We ran AM05 on Nb3Ta4ZrN8 in P3m1 (remark: doubtful) and found that its density of states N(E) averaged over approximately EF ± 0.4 eV is 0.254 states/eV per atom.